Calculated properties

| formula | symmetry | system | functional | remark | result |
|---|---|---|---|---|---|
| TaPd | P4/mmm, #123 | - | r2SCAN meta-GGA | - | ΔE_f -0.3 eV per atom |
| Lu2In2GaN5 | R-3m, #166 | - | r2SCAN meta-GGA | - | cell volume per atom 12 A^3/atom |
| Si3Se4 | Pbam, #55 | +1.6% uniaxial strain along [010] | r2SCAN meta-GGA | - | strain energy 0.970 meV per atom; tension-positive uniaxial stress -0.768 GPa |
| BaMgO2 | P3121, #152 | - | rigid-ion Morse (force field) | - | lowest zone-centre optic mode frequency (negative when imaginary) 86.42 cm-1 |
| Na3Hg2In3Te8 | P-4 | at 1.5 GPa | HSE06 hybrid DFT | - | relative volume change -4.837 % |
| BaPdTe2O6 | C2/c, #15 | - | r2SCAN meta-GGA | doubtful: two programs disagree under PBEsol | unit cell dimension a 8.518 Å; c-axis length 16.16 Å |
| CoAlSi | F-43m, #216 | - | PBEsol+DMFT | - | maximum long-time d-shell magnetic moment in the paramagnetic phase 0.108 μB; largest instantaneous d-electron local moment 1.288 μB; mass enhancement factor 1.197 |
| SrIr2B2 | Fddd | - | HSE06 hybrid DFT | - | DOS within ~0.2 eV of E_F 0.111 states/eV per atom |
| Mo3Cu | Pm-3n, #223 | - | DFT (PBEsol) | - | polycrystalline P-wave velocity 6.283 km/s; polycrystalline shear wave velocity 3.261 km/s; θ_D^el 447.2 K |
| CaLa2Se4 | Fd-3m, #227 | - | r2SCAN meta-GGA | - | static k value 12 |
| Al2B2P3Sb | R3m | - | r2SCAN meta-GGA | without LO-TO splitting | ω_max(Γ) 747 cm-1 |
| ordered Mg0.5Cd0.5GeP1.5As0.5 | P1, #1 | - | SevenNet-l3i5+D3(BJ) (machine-learned potential) | - | isotropic shear modulus μ (Hill approximation) 22.83 GPa; modulus of elasticity (Hill average) 61.61 GPa; highest Gamma-point phonon wavenumber of the calculated cell 363.7 cm-1; ΔE_mix vs. C2 Cd2Ge2P3As and C2 Mg2Ge2P3As 0.686 meV per atom; Poisson's ratio (Voigt–Reuss–Hill average) 0.349; polycrystalline P-wave velocity 4.896 km/s |
| Y3NiIn2Al3 | P-62m, #189 | - | DFT (PBEsol) | - | K_0 84 GPa |
| KLi2SbS4 | I-42m, #121 | - | r2SCAN+D3(BJ) | - | static k value 7 |
| OsPdSb | F-43m, #216 | - | DFT (PBEsol) | without LO-TO splitting | ω_max(Γ) 222 cm-1 |
| Sc2RhZn | P4/mmm, #123 | - | HSEsol | doubtful | mean Fermi velocity ⟨v_F⟩ 5.874 10⁵ m/s |
| ScRu2GeP | I4mm | on the lattice of LaRu2GeP | r2SCAN meta-GGA | - | DOS within ~0.2 eV of E_F 0.390 states/eV per atom |
| LuPd2Ga2 | I4/mmm, #139 | on the lattice of LuPd2Si2 | DFT (PBEsol) | - | phonon-limited in-plane resistivity ρ_ab at 300 K 27.00 μΩ-cm; c-axis electron-phonon resistivity at 300 K 19.83 μΩ-cm; λ_ep 0.517; conduction-electron mean free path at 300 K 5.527 nm |
| SrGaH5 | P21, #4 | on the lattice of BaGaH5 | AK13 | - | theoretical VBM–CBM gap 5.3 eV |
| BaLa2O4 | Cmcm, #63 | - | HSE06 hybrid DFT | - | ΔE_f -3.2 eV per atom |
| AuPSeS | P1, #1 | - | HSE06+D3(BJ) | - | cell volume per atom 21 A^3/atom |
| Ti3VAl2C2 | P3m1, #156 | - | PET-OMat-S (machine-learned potential) | without LO-TO splitting | ω_max(Γ) 662 cm-1 |
| Sr2Mg3O5 | Immm, #71 | +0.8% uniaxial strain along [001] | HISS | without LO-TO splitting | ω_max(Γ) 614 cm-1 |
| gallium oxychloride (GaOCl) | Pmmn, #59 | - | DD-RSH-CAM+SOC | - | theoretical VBM–CBM gap 7.0 eV |
| LiLa2CuO2Te2 | P-4m2 | - | DFT (PBEsol) | - | K_0 67 GPa |
| TiSiC2 | P3m1, #156 | - | DFT (PBEsol) | - | ΔE_f -0.1 eV per atom |
| Hf2Nb2Zn | I4/mmm, #139 | - | OFR2 | - | ΔE_f -0.1 eV per atom |
| La4Ag3Zn | P4/mmm, #123 | at 8 GPa | r2SCAN+SOC | - | cell volume per atom 24 A^3/atom |
| SrSnS2 | P4/mmm | - | optB88-vdW | without LO-TO splitting | ω_max(Γ) 230 cm-1 |
| MgAl2TiO6 | R3, #146 | -2.4% uniaxial strain along [0001] | MACE-MPA-0 (machine-learned potential) | - | cell volume per atom 9 A^3/atom |
| AgCu2I4 | P-42m, #111 | -1.2% biaxial strain in the (001) plane | HSE06 hybrid DFT | - | theoretical VBM–CBM gap 0.0 eV |
| YZrGe | P4/nmm, #129 | - | optB88-vdW | - | cell volume per atom 23 A^3/atom |